Computed values

trigonal Hg1 Mg3 Te8 Zn4 in No. 156; HISS; computed largest energy gap near the Fermi level: 1.760 eV; computed energy gap between occupied and unoccupied states: 1.760 eV
trigonal Al3 La3 Rh1 Sn2 in No. 157; rev-vdW-DF2; mean density of states in a window of roughly ±0.4 eV centred on EF: 0.468 states/eV per atom
rhombohedral Cd1 Mg1 Se1 Te1 in No. 160, (11-20) face, 6.6 Å slab; GW (G0W0 from PBEsol); computed lowest direct bandgap: 3.519 eV
W4AlSe8 in F-43m, (001) surface, 15.2 Å film; r2SCAN; WF: 4.69 eV
trigonal Ge1 Se3 Sn2 in No. 156, neutral Ge vacancy, 24-atom supercell; MVS; computed energy gap between occupied and unoccupied states: 0.000 eV
tetragonal B2 Co1 Ir1 Sc1 in No. 119, neutral Sc vacancy, 25-atom supercell; r2SCAN; average nearest-neighbor outward relaxation at the defect site: 0.004 Å; maximum host-atom displacement: 0.077 Å
TaCuGe2 in P4/nmm, neutral Ge-on-Cu antisite, 32-atom cell; HSE06; mean density of states in a window of roughly ±0.4 eV centred on EF: 0.278 states/eV per atom
tetragonal Bi1 In9 Sn2 in No. 123; r2SCAN; unit-cell parameter a: 4.903 Å; cell length c: 13.56 Å
Li8TeSe3O16 in P2; SOGGA; conduction-band effective mass: 0.75 m_e
tetragonal Co1 Cu1 La1 P2 in No. 119, Lu incorporated on the La sublattice, 1 in every 5 substituted; r2SCAN (remark: doubtful: it relaxed to a cell whose proportions differ from the given one's by over 8%); mean density of states in a window of roughly ±0.4 eV centred on EF: 0.661 states/eV per atom
Zr2Te in C2/m, (100) surface, 22.8 Å film; r2SCAN; surface energy per unit area: 0.86 J/m2
CoCu7 in I4/mmm, neutral Co-on-Cu antisite (site 3 of 3), 32-atom cell; r2SCAN (remark: doubtful: the run may have ended in a false, metastable or unconverged electronic or spin state); electron spin polarization in an energy window around EF: -6.97 %; total spin magnetic moment of the cell: 1.931 μ_B